{"compound": "Si4O5N2 with an amorphous structure", "system": "reaction Si-O + HBr → Si-Br + H-O of one molecule with one Si-O bond, at one 1.66 Å bond picked as typical, with the attacked Si bonded to 3 O and 1 N, and the leaving O to 2 Si at an angle of 93° to the bond, in the product", "method": "r2SCAN+rVV10", "remark": "a learned potential made the glass; the attacked bond doesn't fully break", "distance of the departing oxygen atom from the attacked silicon atom [Å]": 1.83, "Si–Br_mol distance at the attacked Si [Å]": 2.31, "Br–H distance (Br from the molecule, H the transferred atom) [Å]": 3.53, "distance between the leaving-group oxygen and the transferring hydrogen [Å]": 0.97}
{"compound": "CaMgSi2O6 with an amorphous structure", "system": "reaction Si-O + HF → Si-F + H-O of one molecule with one Si-O bond, at one 1.67 Å bond picked as typical, with the attacked Si bonded to 4 O, and the leaving O to 2 Si and 1 Ca at angles of 88° and 111° to the bond, in the product", "method": "r2SCAN+rVV10", "remark": "a learned potential made the glass; other bonds change too", "distance of the departing oxygen atom from the attacked silicon atom [Å]": 3.07, "Si–F_mol distance at the attacked Si [Å]": 1.70, "F–H distance (F from the molecule, H the transferred atom) [Å]": 1.66, "distance between the leaving-group oxygen and the transferring hydrogen [Å]": 0.97}
{"compound": "amorphous SiOCN with 11% H (modelled as Si40O40N18C10H14)", "system": "reaction Si-O + HBr → Si-Br + H-O of one molecule with one Si-O bond, at one 1.63 Å bond picked for a low transition state, with the attacked Si bonded to 4 O, and the leaving O to 2 Si at an angle of 144° to the bond, at the transition state", "method": "r2SCAN+rVV10", "remark": "the glass is a bond-switching model", "distance of the departing oxygen atom from the attacked silicon atom [Å]": 1.80, "Si–Br_mol distance at the attacked Si [Å]": 2.81, "Br–H distance (Br from the molecule, H the transferred atom) [Å]": 2.04, "distance between the leaving-group oxygen and the transferring hydrogen [Å]": 1.04}
{"compound": "amorphous HfSiO4", "system": "reaction Si-O + CH3OH → Si-OCH3 + H-O of one molecule with one Si-O bond, at one 1.59 Å bond picked for a low product, with the attacked Si bonded to 4 O, and the leaving O to 1 Si and 1 Hf at an angle of 103° to the bond, with the molecule beside it, before it reacts", "method": "r2SCAN+rVV10", "remark": "a learned potential made the glass; other bonds change too", "distance of the departing oxygen atom from the attacked silicon atom [Å]": 1.59, "Si–O_mol distance at the attacked Si [Å]": 3.45, "O–H distance (O from the molecule, H the transferred atom) [Å]": 0.98, "distance between the leaving-group oxygen and the transferring hydrogen [Å]": 3.14}